First-principles data

crystal  system  functional  remark  result
α-cristobalite SiO2(101) with 4.9 single silanols per nm²  band of the C-H stretch of CH bonded to two C and Hf (mixed with the O-H stretch of hydrogen-bonded OH bonded to Si; 11 modes per cell) at the reacting site after the step O-Hf(C5H5)2Cl* + H2O → O-Hf(C5H5)2(OH)* + HCl (earlier: HfCp2Cl2 binds at O-H and loses Cl as HCl), 1.6 nm² cell  rev-vdW-DF2  the product may have lower forms  mean internuclear distance r of the bonds taking part in the stretch 1.089 angstrom
hydroxylated α-Al₂O₃(0001) surface with 15.3 bridging OH groups per nm²  band of the symmetric Si-Cl stretch of Cl bonded to Si (mixed with the motion of the slab's own bonds; one mode per cell) at the reacting site after the step O-H* + SiCl4 → O-SiCl3* + HCl, supercell cross-section 1.4 nm²  DFT (PBEsol)  the product may have lower forms  mean internuclear distance r of the bonds taking part in the stretch 2.069 angstrom
otherwise H-passivated Si(001)-(2×1) surface  band of the Ge-Si stretch of SiH3 bonded to Ge (one mode per cell) at the reacting site after the step SiH3Cl(g) → SiH3* + Cl* (at neighbouring atoms of two dimers in one row (bare Ge and bare Ge)), supercell cross-section 2.4 nm²  rev-vdW-DF2  the product may have lower forms  mean internuclear distance r of the bonds taking part in the stretch 2.392 angstrom
hydroxylated (-111) surface of monoclinic HfO₂ with 2.3 terminal OH/nm² and 2.3 bridging OH/nm²  band of the Al-O stretch of OH bonded to Al and Hf (mixed with the bend of OH bonded to Al and Hf; one mode per cell) at the reacting site after the step O-H* + AlMe3 → O-AlMe2* + CH4, supercell cross-section 1.3 nm²  r2SCAN+rVV10  the product may have lower forms  mean internuclear distance r of the bonds taking part in the stretch 1.844 angstrom; interatomic force constant along the bond axis, from the Cartesian Hessian 8.9 eV/Å²; contrib. of named motion to band 50 %
bare Mo(110)  band of the Si-Cl stretch of Cl bonded to Si (mixed with the symmetric Mo-Si stretch of Si bonded to Cl and three Mo; one mode per cell) at the reacting site after the step SiH2Cl2 → SiH2Cl* + Cl*, 1.1 nm² cell  DFT (PBEsol)  the product may have lower forms  mean internuclear distance r of the bonds taking part in the stretch 2.060 angstrom
bare Ir(111)  band of the symmetric C-H stretch of CH3 bonded to Si (3 modes per cell) at the reacting site before the step SiMe3* → SiMe2* + Me* (earlier: SiMe3(NMe2) dissociates at its bond to NMe2), 1.0 nm² cell  rev-vdW-DF2  -  mean internuclear distance r of the bonds taking part in the stretch 1.105 angstrom
bare InAs(110)  band of the C-H stretch of CH3 bonded to N (the higher in wavenumber of 2 such; 2 modes per cell) at the reacting site after the step SiMe3(NMe2) → SiMe3* + NMe2*, 1.6 nm² cell  rev-vdW-DF2  the product may have lower forms  mean internuclear distance r of the bonds taking part in the stretch 1.112 angstrom
amorphous InGaZnO₄ with 6.9 OH/nm²  band of the O-H stretch of OH bonded to Ga and In (one mode per cell) at the reacting site after the step O-H* + O-AlCl2* → (O)2AlCl* + HCl (earlier: AlCl3 monomer binds at O-H and loses Cl as HCl), supercell cross-section 1.2 nm²  DFT (PBEsol)  one small patch, and a learned potential made the glass; other bonds also changed, which the equation doesn't show; the product may have lower forms  mean internuclear distance r of the bonds taking part in the stretch 0.973 angstrom